First-principles data

crystal	symmetry	method	remark	Pugh's ratio B/G	longitudinal sound velocity v_L [km/s]	speed of sound (transverse waves) [km/s]	average sound speed v_avg [km/s]	Debye temp. [K]	lower limit of lattice thermal conductivity [W/m-K]
Sc₇Sb₂Te₂	Imm2	r²SCAN	metallic, and in good metals electrons carry most of the heat	2.09	4.81	2.60	2.90	300	0.67
AlSiAsS	P3m1	r2SCAN+rVV10	-	1.64	4.60	2.67	2.96	312	0.69